DFT results

Formula; System; Method; Remark; Energy change on moving the solute from a substitutional site in bulk CuAl2 to the segregation site [eV]
Co substituting for Al at the (101)[010] symmetric tilt grain boundary in θ-CuAl2; substituting on the most open Al site, one solute atom per 0.92 nm²; r2SCAN meta-GGA; "not checked against measurements; a lower structure of the clean boundary exists; the solute relaxes over 1 Å off that site"; -0.04
S substituting for Al at the coincidence interface of Al-terminated θ-CuAl2(001) with O-terminated α-quartz SiO2(0001); substitutional solute on the Al sublattice at 0.4 Å from the interfacial plane, 1.08 nm² per solute, 3:5 supercell matching, rotation 15°, in-plane strain in SiO2 of 3.5% and -0.4%; r2SCAN meta-GGA; "not checked against measurements; an idealized interface, with no sites tried inside the SiO2; the partner has distorted; the solute relaxes over 1 Å off that site"; -1.32